Calculated properties

## HfTi₃S₈ [P3̄m1, No. 164]
GGA-PBE results
remark: doubtful: it includes the strain energy of another functional's geometry
energy of mixing from HfS2 and TiS2 in the P-3m1 structure: 13.16 meV/atom